Simulation summary

ludwigite-type Ni5HfO10B2, V_O (q = 0) defect, O-rich by r2SCAN+U -> ΔEf 4.91 eV
Ca3Zn3Ga8 (Immm), (123) surface by RPBE (remark: relaxed again to a volume 8% larger than its try's) -> RPBE-calculated hydrogen adsorption energy ΔE_H* -0.064 eV, RPBE adsorption energy of CO -0.34 eV, RPBE adsorption energy of H relative to that of CO 0.27 eV
orthorhombic TaSc3O7 (C222_1, orthorhombic) by DFT-r2SCAN -> mass per unit volume 5.55 g cm⁻³, ΔE vs. competing phases 95 meV per atom, cohesive energy of the solid 7.19 eV/atom
orthorhombic Ga3PtCa4 (Amm2, orthorhombic) by DFT-r2SCAN -> cell volume per atom 25.5 A^3/atom
(001) tetragonal NiTiMg surface (P4/nmm, tetragonal), no spin by DFT-r2SCAN -> surface energy 0.78 J m-2
tetragonal SnGa2CdAs4 (I-42m, tetragonal) by DFT-HSE06 -> theoretical Eg 0.63 eV
Ba8SrAu4ReO16 (Pm) by DFT-r2SCAN -> cell volume per atom 18.9 A^3/atom
triclinic Al17O21N3 (P1, triclinic) by DFT-r2SCAN -> electronic contribution to the dielectric constant from r2SCAN 3.18
tetragonal AgCuMg2 (P4/mmm, tetragonal) by DFT-r2SCAN -> bulk modulus 74 GPa
trigonal Gd2SiI2 (P-3m1, trigonal) by DFT-r2SCAN -> formation energy per atom -1.30 eV/atom
Y3GaTe2 (I4/mmm) by DFT-r2SCAN -> formation energy per atom -1.28 eV/atom
monoclinic C2H4O2SeS (Pc, monoclinic) by DFT-HSE06 -> theoretical Eg 4.19 eV
AuSiP (R3m) by r2SCAN+rVV10 -> net magnetic moment μ 0.00 μB per atom
triclinic Ru8Al7MnO32 (P-1, triclinic) by DFT-r2SCAN (remark: the magnetic order is undecided) -> maximum local moment m_max 2.48 Bohr magnetons, magnetisation μ0M 0.00 T, ferromagnetic stabilization energy relative to the lowest competing magnetic order -143 meV per magnetic atom
(001) monoclinic ZnAg2GeTeS3 surface (Cm, monoclinic) by r2SCAN+rVV10 -> surface energy 0.55 J m-2
(10-1) triclinic Mo15Y16O48Te surface (P-1, triclinic) by r2SCAN+U -> surface energy 1.39 J m-2
stillwellite-type LaGeBO5 (P3_1, trigonal) by the study of doping limits (r2SCAN, against HSE06's band edges) -> E_CBM − E_pin for n-type doping 1.92 eV, p-type Fermi-level pinning energy above the valence-band maximum 1.39 eV
monoclinic PtNd2Na2O6 (C2, monoclinic) by DFT-r2SCAN -> mass per unit volume 7.28 g cm⁻³, ΔE vs. competing phases 12 meV per atom
EuYIn (P63/mmc), (11-23) surface by DFT-r2SCAN -> surface energy 0.91 J m-2
trigonal Ta15Zn32BiO72 (P3, trigonal) by DFT-HSE06 -> theoretical E_gap with SO coupling 3.30 eV
(113) tetragonal Ga8CuSc2 surface (P4/mmm, tetragonal) by r2SCAN+rVV10 -> surface energy 0.99 J m-2
chalcopyrite CdSiAs2 (I-42d, tetragonal) by G0W0 with spin-orbit coupling -> theoretical Eg 1.53 eV [experimental value: band gap 1.55 eV (chalcopyrite, at Γ)]
(10-10) hexagonal PbSr3I8 surface (P6_3mc, hexagonal) by DFT-r2SCAN (remark: perhaps lowered by a distortion) -> surface energy 0.22 J m-2
orthorhombic Nb16MgBa7O48 (Fmm2, orthorhombic) by r2SCANh -> net magnetic moment μ 0.00 μB per atom